Task: estimate the HSE06-D3(BJ)//r²SCAN+rVV10 result for the ligand transfer F* + Al(CH3)3 → CH3* + AlF(CH3)2, which hands CH3 to a top Ga atom (originally bonded to 3 F and 2 O) on fluorinated β-Ga2O3(010), with 11.6 F per nm² (1.37 nm² cell) (remark: not checked against measurements; the surface is metastable, as it has a lower form).
Answer: relative energy of the most stable bound configuration found, referenced to the separated reactants -3.55 eV and E(separated products) − E(most strongly bound state found) 2.20 eV

Q: What does HSE06-D3(BJ)//r²SCAN+rVV10 with a CCSD(T) cluster correction give for the etch step (*O)SiF3 + HF(g) → *OH + SiF4(g) (HF breaking the last Si-O back bond; once the site has reacted with 2 HF) on NH$_2$-terminated α-cristobalite SiO$_2$(101) at 4.9 NH$_2$ nm⁻² (simulation box with 1.63 nm² in-plane area) (remark: not checked against measurements; the surface is metastable, as it has a lower form)?
A: The E$_{ads}$ = E(surface + reactant) − E(surface) − E(reactant) is -0.71 eV, the energy of the separated products relative to the separated reactants is 0.21 eV and the energy of the adsorbed products relative to the separated reactants is -0.21 eV.

Task: estimate the r²SCAN+rVV10 result for a zero-bias MIM junction of FE HfO$_2$(001) (Pca2_1) with Pt(110) on both sides (8 cation planes thick, fcc Pt strained to fit the film, abrupt single-domain model, polarization counted from cubic fluorite, polarized from bottom to top, with one O moved from the film's outermost layer into the electrode at the bottom interface, one per 79 Å², neutral cell, planes counted from the interface that the polarization points away from) (remark: not checked against measurements; the electrode is strained by up to 6.2%; an electrode reconstructed; the defect may be spread over several sites).
Answer: average Bader charge of the cations in cation plane 7 2.65 e and average Bader charge of the cations in cation plane 8 2.50 e

Task: estimate the ωB97M-V/SMD//B3LYP-D4 result for the second activated complex formed as water breaks the Si–O bond of Si(OH)F$_2$-OSiH$_3$ (a cluster mimicking SiO$_2$) in an aqueous medium (1 further explicit water, in pure water, associative path; at this point: H transfer).
Answer: bond order (Wiberg) of the Si–O linkage to the departing fragment 0.68, q$_{IAO}$(central Si) 1.95 e and IAO charge on the leaving O -1.03 e

Q: What does r2SCAN give for Ar at a Σ = 13 (431)[$\bar{1}$11] symmetric tilt GB in body-centred cubic Mo (most favorable interstitial site, 1 solute per 1.01 nm² of boundary) (remark: this method missed its lab check)?
A: The solute binding energy relative to a substitutional site in bulk Mo, negative if bound is -0.47 eV.

Task: estimate the binary-encounter-Bethe (BEB) theory on Hartree-Fock orbitals with an ωB97M-V threshold result for gaseous GaCl2(OCH2CF3) (name: dichloro(2,2,2-trifluoroethoxo)gallium) (remark: not checked against measurements).
Answer: total electron impact ionisation cross-section at 12 eV 0.0617 Å²

Q: What does transition-state theory on rev-vdW-DF2//r²SCAN+rVV10 give for the ligand transfer O* + PCl3 → O-PCl2* + Cl*, which hands Cl to a top In atom (originally bonded to 5 O) on clean In$_2$O$_3$(111) surface of the bixbyite phase (periodic surface cell, 1.78 nm² in area) (remark: not checked against measurements; a barrierless path may exist; the barrier may be largely the molecule's release from another site; the ligand ends on another atom)?
A: The log10 of the reaction rate per free site (s⁻¹) from the gas at 1 Torr and 150 °C is -0.1, the log10 of the reaction rate per free site (s⁻¹) from the gas at 1 Torr and 250 °C is 0.2, the log10 of the reaction rate per free site (s⁻¹) from the gas at 1 Torr and 350 °C is 0.5, the log10 of the unimolecular rate constant in s⁻¹ at 150 °C, adsorbed state to transition state is 4.6, the log10 of the unimolecular rate constant in s⁻¹ at 250 °C, adsorbed state to transition state is 6.2 and the log10 of the unimolecular rate constant in s⁻¹ at 350 °C, adsorbed state to transition state is 7.2.

Task: estimate the LAK on r²SCAN geometries result for an In atom (bonded to 5 O; to 6 O without the defect; 2.34 Å from the defect) at an O vacancy holding one H (charge -1; as H on metal; the missing O was bonded to 4 In; nearest metals In at 2.1 Å, In at 2.2 Å, In at 2.3 Å, In at 2.4 Å and Ga at 2.7 Å) in amorphous indium gallium oxide with an atomic In:Ga ratio of 2:1 (remark: such values missed their lab check, which had only other elements; a learned potential made the glass; it may ionize in a larger cell; metals trap two of the electrons, and in HSE06 such forms are almost never as stable as charge +1).
Answer: ¹¹⁵In NQCC (C_Q) -222 MHz

Q: What does r2SCAN give for Rh on In's site in InAl3As4 (P-43m) (an ordered alloy) (remark: the spin is unsure)?
A: The no. of unpaired electrons for defect charge +2 is 0.0, the no. of unpaired electrons for defect charge +1 is 1, the no. of unpaired electrons for defect charge -1 is 3, the no. of unpaired electrons for defect charge -2 is 2, the local magnetic moment on the Rh atom in charge state +1, within its PAW sphere is 0.43 μ_B and the local magnetic moment on the Rh atom in charge state -1, within its PAW sphere is 1.48 μ_B.

Q: What does HSE06 give for O on As's site next to Si on Al's site in zinc-blende AlAs (F-43m) (in its lowest form at each charge) (remark: it may have changed its form; not checked against measurements)?
A: The thermodynamic transition level +1/0 above the valence band edge for -2% biaxial strain on (001), in the most stable defect orientation is 0.436 eV.

Task: estimate the PBEsol ΔSCF on r²SCAN geometries result for a Zr substitutional on Hf adjacent to a Lu substitutional on Hf in baddeleyite-type hafnia (charge -1, atom: Zr with 7 O at 2.00 to 2.28 Å, part of the defect) (remark: such values missed their lab check, which had only other elements).
Answer: Zr 3d core-level shift with respect to Zr_Hf in the 0 charge state -0.30 eV

Task: estimate the B3LYP-D4/C-PCM with no outer waters result for the [Ti(C$_3$H$_2$O$_4$)$_2$(OH)$_2$]²⁻ dianion in the aqueous phase (octahedral, singlet, ligand bound by 4 carboxyl O; ligand, in any protonation state: malonate).
Answer: shortest Ti–O bond distance to the ligand's carboxyl O 1.995 angstrom, maximum Ti–O(carboxyl) bond distance 2.056 angstrom and r(Ti-OH) 1.843 angstrom

Task: estimate the LAK on r²SCAN geometries result for an O atom (bonded to 3 In; 3.43 Å from the defect) at an O vacancy with one H 2.5 Å away (charge -1; as H on metal; the missing O was bonded to 4 In; the metals nearest to the vacant site are In at 1.9 Å, In at 2.0 Å, In at 2.0 Å, In at 2.4 Å and In at 3.7 Å) in amorphous phase of In-Ga-Zn-O with 4:1:1 cation stoichiometry (remark: such values missed their lab check; a learned potential made the glass; the structure isn't a minimum in HSE06; it may ionize in a larger cell; metals trap two of the electrons, and in HSE06 such forms are almost never as stable as charge +1; includes a lasting rearrangement of the glass).
Answer: ¹⁷O QCC (C_Q) 5.82 MHz

Q: What does rev-vdW-DF2 give for the band of the skeletal bend at N bonded to two C and two Ru (mixed with the antisymmetric Ru-N stretch of N bonded to two C and two Ru; one mode per cell) at the reacting site after the step Hf(NMe2)4 → Hf(NMe2)3* + NMe2* on clean Ru(0001) surface (computational cell 1.0 nm² in area) (remark: not checked against measurements; the product may have lower forms)?
A: The infrared intensity I$_⊥$ (per cell, field perpendicular to the surface plane) is 0.0 km/mol.

Task: estimate the harmonic transition-state theory on optB88-vdW//rev-vdW-DF2 result for the reaction Cu(CF3C(O)CC(CF3)O)(cod)* → Cu(cod)* + CF3C(O)CC(CF3)O* on Al/Cu-terminated θ-CuAl2(101) (cod: 1,5-cyclooctadiene) (remark: the same calculation in rev-vdW-DF2 missed its lab check on barriers; the saddle has no imaginary mode on a rigid slab).
Answer: decadic logarithm of the forward rate coefficient in s⁻¹ at 200 °C 9.6, decadic logarithm of the forward rate coefficient in s⁻¹ at 300 °C 10.2, decadic logarithm of the forward rate coefficient in s⁻¹ at 400 °C 10.5 and log10 of the reverse rate coefficient in s⁻¹ per surface site at 300 °C, for unit coverages of the reacting species 2.9

Task: estimate the HSE06 on r²SCAN geometries result for an O atom (neighbours Zn at 1.86 Å (which has 2 O), Ga at 1.87 Å (5 O), Zn at 1.97 Å (4 O); 1.79 Å from the defect) at an O vacancy with one H 3.9 Å away (charge 0; as H on metal; the missing O was bonded to 2 Ga and 1 Zn; the metals nearest to the vacant site are Zn at 1.4 Å, Ga at 1.9 Å, Ga at 2.3 Å, Zn at 3.1 Å and Zn at 3.7 Å) in amorphous phase of In-Ga-Zn-O with 1:3:2 cation stoichiometry (remark: not checked against measurements; a learned potential made the glass; this form is never the stable one in HSE06).
Answer: A$_{iso}$(¹⁷O) -33.1 MHz, ¹⁷O hyperfine principal value (smallest in magnitude) -19.6 MHz, oxygen-17 principal hyperfine parameter A of intermediate magnitude -20.3 MHz and ¹⁷O hyperfine coupling A$_{zz}$ (largest-magnitude principal value) -59.4 MHz

Q: What does HSE06 on r²SCAN+rVV10 geometries give for wurtzite AlN with Zn on 8.33% of the cation sites and Ti on 8.33% of the cation sites ((0001) film at -2% biaxial strain, one quasi-random Al40Zn4Ti4N48 cell, uniform polarization reversal through the layered hexagonal structure)?
A: The calculated band-gap energy (at the transition state) is 2.41 eV.

Task: estimate the r2SCAN result for vanadium (V, which isn't a vacancy) on Sn's site in rutile SnO2 (P42/mnm) (in its lowest form at each charge) (remark: not checked against measurements).
Answer: algebraically smallest eigenvalue of P$_{ij}$, the elastic dipole tensor, in the +1 charge state with E$_F$ at the valence-band edge (positive if the crystal expands) -14.6 eV, second-largest principal value of the elastic dipole tensor P$_{ij}$ at q = +1 with the Fermi level at the valence band edge (positive sign for expansion) -12.5 eV and elastic dipole tensor, max. principal value (q = +1, E$_F$ at VBM, > 0 for expansion) -7.3 eV

Task: estimate the r²SCAN with semicore states result for an O atom (bonded to 3 Ga at 1.88 to 1.97 Å) in amorphous Ga-Zn oxide (Ga:Zn = 1:1) (defect-free, quenched sample 8) (remark: such values missed their lab check; a learned potential made the glass).
Answer: ¹⁷O QCC (C_Q) 6.37 MHz

Task: estimate the rev-vdW-DF2 result for the dissociation of adsorbed IrF$_6$ into adsorbed IrF$_5$ and F on F-precovered Ir(211) (11.0 F atoms per nm²) (slab area 1.09 × 10⁻¹⁴ cm² per cell) (remark: the barrier may be too high, as the path starts above the reactants' lowest state; the layer rearranges into a higher form than its reference, and a lower one may exist; a lower path, on which other bonds change too, may exist).
Answer: iridium-fluorine distance in the activated complex (bond being broken) 2.73 angstrom, magnitude of the TS imaginary frequency with the slab atoms held fixed 120 1/cm, Q$_{ads}$^TS (Bader, net) -0.93 e and ZPE(TS) − ZPE(reactant state) -0.02 eV

Task: estimate the transition-state theory with Eckart tunneling on PBE0-D3(BJ)//ωB97X-D3(BJ) result for the insertion B(CH$_3$)$_3$(g) + GeH$_2$(g) → CH$_3$B(CH$_3$)GeH$_2$CH$_3$(g) (remark: the same calculation in ωB97M-V missed its lab check on rates; overstated, as the saddle lies below the reactants; may be far slower at low pressure).
Answer: log10 k at 100 °C (high-pressure limit, k in cm³ molecule⁻¹ s⁻¹) -9.4, log10 k at 200 °C (high-pressure limit, k in cm³ molecule⁻¹ s⁻¹) -9.4, log10 k at 300 °C (high-pressure limit, k in cm³ molecule⁻¹ s⁻¹) -9.4 and log10 k at 400 °C (high-pressure limit, k in cm³ molecule⁻¹ s⁻¹) -9.7

Q: What does r2SCAN give for an V atom occupying an Zr site in amorphous Cu$_{50}$Zr$_{50}$ (arithmetic mean over sites) (remark: a learned potential made the glass)?
A: The QTAIM charge of V is 0.38 e, the atomic volume of V from Bader analysis is 15.5 Å3, the local magnetic moment of V is 2.40 μ_B and the NN distance around V is 2.73 angstrom.

Q: What does HSE06 give for a F substitutional on O adjacent to an Al substitutional on Si in zircon (ZrSiO$_4$) (charge -1, spin 1/2, about Cs symmetry, nucleus: Zr with 7 O at 2.16 to 2.34 Å and 1 F at 2.25 Å, with the most spin) (remark: not checked against measurements)?
A: The quadrupolar coupling constant of ⁹¹Zr is -53.6 MHz and the η$_Q$ is 0.52.

Task: estimate the r2SCAN result for an O vacancy with added F near the interface of amorphous Al2O3 on amorphous SiO2 (1.2 Å into the amorphous Al2O3 from interface 2) (remark: one site in one model; a lower structure may be missing; not checked against measurements).
Answer: energy change on passivation, atoms exchanged with F$_2$ molecules, Fermi level at midgap of amorphous Al$_2$O$_3$ (negative if exothermic) -4.89 eV and ΔE of the reaction defect + HF → passivated defect + 1/2 H$_2$ at E$_F$ = midgap of amorphous Al$_2$O$_3$ (ΔE < 0 exothermic) -2.07 eV